cyclo[CH(SiI2)CHCHCHCH] adsorbed on Mo/Si-terminated tetragonal MoSi2(110) was studied in rev-vdW-DF2 (remark: some starts fell apart, so it may be short-lived), where its r(Si–C) within the adsorbate equals 1.94 Å and its longest C-C bond length in the adsorbate equals 1.55 Å.